DFT results

Calculations on substitutional C at the O site with added H near the interface between amorphous Al$_{2}$O$_{3}$ and bixbyite In$_{2}$O$_{3}$(001) (in bixbyite In$_{2}$O$_{3}$, 2.5 Å from interface 1) with r²SCAN (remark: one site in one model; a metastable level in HSE06; the same calculation in HSE06 missed its lab check) yield a transition level above valence band of bixbyite In2O3 (0/-1) of 1.62 eV.